Computed values

Q: What does PET-OMAD-S (machine-learned potential) give for NaLuSe₂ (#166)?
A: The volume is 24 Å³/atom.

Task: estimate the PBEsol result for the point defect Mn_Co (site 2 of 2) in FeCo₂NiSe₆ (#146) (1 in 6).
Answer: substitution energy 0.0 eV

Task: estimate the r²SCAN result for the point defect Al_Nb⁰ in TiNb₂Mo₄Al (#166) (32-atom cell).
Answer: density of states within about 0.4 eV of the Fermi level 0.903 states/eV per atom

Task: estimate the TASK result for a free-standing 2D crystal of WMoS₃Te (#6) (2 layers).
Answer: ionization potential 5.9 eV

Q: What does PBEsol+D3 give for the (010) surface of gallium monoxide (GaO) (#71) (4.0 Å film)?
A: The electron affinity is 3.1 eV.

Task: estimate the r²SCAN result for a (100)-oriented film of Au₃InGaSb (about 8 Å thick (on the ordered crystal's own axes), with Cd for the outermost In).
Answer: work function 4.3 eV

Task: estimate the MS-PBEl result for the point defect Hf_Ge⁰ (site 1 of 2) in HfSnGe₂O₈ (#44) (36-atom cell, from the pure elements) (remark: doubtful: it includes the strain energy of another functional's geometry).
Answer: formation energy -5.5 eV

Task: estimate the LDA result for MnAuCuAl (#216).
Answer: density of states within about 0.2 eV of the Fermi level 0.320 states/eV per atom, mean Fermi velocity 7.707 10⁵ m/s, spin polarisation near the Fermi level -1.02 % and largest spin moment on one atom 3.431 μB